Calculated properties

Formula, Space group, System, Method, Result
Mg2CdO3, P-3m1, "(10-10) surface plane, outermost layer O (out of MgO), subsurface Mg (out of MgO) and CdO", r2SCAN, outer atoms move out from slab middle (O) -0.22 Å
inverse spinel Zn2SnO4, P4_122, "(001) surface plane, outermost layer a half-occupied layer of Zn, subsurface ZnSnO4", r2SCAN, outer atoms move out from slab middle (Zn) -0.71 Å
NaGaCr2O8, C2/m, "(11-2) surface, ending in O over O", r2SCAN, outer atoms move out from slab middle (O) 0.08 Å
Pd3Ge, Cmcm, "(010) surface plane, outermost layer Pd, subsurface 2 Pd", r2SCAN, outer atoms move out from slab middle (Pd) -0.12 Å
Fe10O11, P-1, "(010) surface plane, outermost layer a half-occupied layer of O, subsurface Fe and O", r2SCAN+U, outer atoms move out from slab middle (O) -0.19 Å
Sc4GeS2, Cmcm, "(100) surface plane, outermost layer Sc4GeS2, subsurface Sc4GeS2", r2SCAN, outer atoms move out from slab middle (Sc) -0.23 Å; outer atoms move out from slab middle (Ge) 0.04 Å; outer atoms move out from slab middle (S) 0.04 Å
SrCaSn2O6, Pmn2_1, "(110) surface plane, outermost layer Sr (out of SrO), subsurface O, O (out of SrO) and O", r2SCAN, outer atoms move out from slab middle (Sr) 0.00 Å